Simulation summary

KLiZrF6 in P-31c was studied in PBE, where its magnetic moment per atom equals 0.0 μB per atom.
LiThAs in I4/mmm was studied in r²SCAN, where its bulk modulus B0 equals 64 GPa.
strontium peroxide (SrO2) in P63/mmc was studied in HSE06, where its calculated band gap equals 4.8 eV.
nickel hydrogencyanamide (NiC2N4H2) in Pnnm was studied in r2SCAN+rVV10, where its crystallographic density Dx equals 2.65 g/cm^3, its formation energy with respect to competing phases equals 145 meV atom⁻¹ and its cohesive energy equals 4.90 eV per atom.
La2Be2O5 in C2/c was studied in r²SCAN, where its E_f equals -3.4 eV per atom.
Within r²SCAN, NaAg3Se2 in C2/m is found to have a V/N of 23 A^3/atom.
Within r2SCAN+rVV10, Pb(BF4)(PF6) in P1 is found to have an E_f of -2.9 eV per atom.
CuMnF4 in C2/m was studied in r²SCAN, where its crystallographic density Dx equals 4.42 g/cm^3, its formation energy with respect to competing phases equals -17 meV atom⁻¹ and its cohesive energy equals 4.15 eV per atom.
TiVAlN in P-3m1 was studied in r²SCAN, where its G equals 137 GPa and its Young's modulus of elasticity equals 328 GPa.
boron oxide (B2O3) in P32 was studied in r²SCAN, where its r2SCAN electronic dielectric constant equals 2.92.
Within r²SCAN, CeMg2Si2-type BaPd2As2 is found to have a crystallographic density Dx of 7.45 g/cm^3, a formation energy with respect to competing phases of -17 meV atom⁻¹, a cohesive energy of 4.05 eV per atom and a DOS at the Fermi level of 0.25 per eV per atom.
NaMnSi2O6 in C2/c was studied in HSE06, where its calculated direct gap Eg^dir equals 2.99 eV.
TbRu3B2 in P6/mmm was studied in PBE, where its bulk modulus B0 equals 224 GPa.
Within r2SCAN+U, Mn3HF5 in Pmn21 is found to have a max. AM spin splitting of 0.32 eV, an average altermagnetic spin splitting of 0.058 eV and an energy by which the lowest altermagnetic ordering is favored over its best non-AM competitor of 0.0 meV per magnetic atom.
zirconium dibromide (ZrBr2) in P63/mmc was studied in r2SCAN+rVV10, where its E_exfol equals 17.0 meV/Å².
Ca2MnAsCl3 in P4/mmm was studied in PBE, where its magnetic moment per atom equals 0.0 μB per atom.
Within r²SCAN, Er2CoGe2 in C2/m (remark: the crystal is unstable) is found to have an energy liberated on incorporation of O2 of 11.61 eV per molecule.
Within r2SCAN+rVV10, Sr2V3O9 in P21 is found to have a V/N of 13 A^3/atom.
the (103) YAu2Si2 surface in I4/mmm was studied in r²SCAN, where its work function φ equals 4.4 eV.
Within r2SCAN+U, BaMnO2 in R-3m is found to have a largest atomic magnetic moment of 4.38 μ_B, a μ_0M_s of 0.00 T and an energy gain of the FM state over the most stable alternative spin configuration of -0.7 meV per magnetic atom.
Within r²SCAN, Mn3FeIr6 in I4/mmm is found to have a crystallographic density Dx of 16.70 g/cm^3, a formation energy with respect to competing phases of 27 meV atom⁻¹, a cohesive energy of 6.01 eV per atom and a DOS at the Fermi level of 0.68 per eV per atom.
In experiments on TiNi (Pm-3m), the band gap is 0 eV (austenite, metallic, no gap). Within r²SCAN, B2 nitinol in Pm-3m is found to have a calculated band gap of 0.0 eV.
Within r²SCAN, Hf5Pd4Au2Sn6 in Cm is found to have a crystallographic density Dx of 10.48 g/cm^3, a cohesive energy of 4.96 eV per atom and a DOS at the Fermi level of 0.502 per eV per atom.
Na5Mn24O48 in P4/m was studied in r2SCAN+U, where its V/N equals 11 A^3/atom.